Computed values

1. MoSi2 (I4/mmm), C11b lattice, tensile axis [001], 8 GPa isotropic pressure maintained, all other σ_ij relaxed, σ and ε taken from the pressurized state: r²SCAN (remark: past the first instability in r2SCAN) distance between the Mo-Si neighbours that the load stretches most (at 12.5% tensile strain) 2.957 Å, distance between the Mo-Si neighbours that the load stretches most (at 15% tensile strain) 3.037 Å, distance between the Mo-Si neighbours that the load stretches most (at 17.5% tensile strain) 3.123 Å, distance between the Mo-Si neighbours that the load stretches most (at 20% tensile strain) 3.208 Å, distance between the Mo-Si neighbours that the load stretches most (at 22.5% tensile strain) 3.299 Å, distance between the Mo-Si neighbours that the load stretches most (at 25% tensile strain) 3.386 Å